Calculated properties

When one Xe atom in F-doped silicon oxide (SiOF) with 7 at.% F (amorphous Si36F8O68 model) (most favorable site in one cell, center to nearest glass atom 2.98 Å before insertion, shortest contact after insertion 3.19 Å for Xe–F) is calculated with PBE0-D3(BJ) on r²SCAN+rVV10 geometries (remark: not checked against measurements; the glass is a bond-switching model), the energy of solution from the gas phase (negative if energetically favourable) is -0.22 eV.

We ran rev-vdW-DF2 on r²SCAN+rVV10 geometries on one H2 molecule in amorphous carbon-doped silicon oxide (SiCOH) with a methyl/Si molar ratio of unity (represented by Si22C22O33H66) (most stable site in a single supercell, center 2.7 Å from the nearest unperturbed host atom, shortest guest–host distance d(H–H) = 2.46 Å) (remark: not checked against measurements; the glass is a bond-switching model) and found that its energy of solution from the gas phase (negative if energetically favourable) is -0.14 eV.

When an interstitial molybdenum impurity in amorphous hydrogenated silicon-rich nitride (SiN:H, 13% H) (total charge +4, EF halfway between the band edges, sample mean over cells with the metal at each cell's lowest-energy site) is calculated with r²SCAN+rVV10 on r²SCAN geometries (remark: not checked against measurements; the glass is a bond-switching model; charge or spin leaves the guest in some cells), the solution energy relative to bulk Mo is 8.25 eV and the incorporation energy relative to an isolated Mo atom is 2.26 eV.

We ran r²SCAN on O_i in copper (space group Fm-3m) (O absorbed from O2 gas into its preferred site, coordinated to 6 Cu) (remark: this method missed its lab check on heats of solution) and found that its solution energy without ZPE correction is 0.07 eV and its E_sol (with ZPE) is 0.09 eV.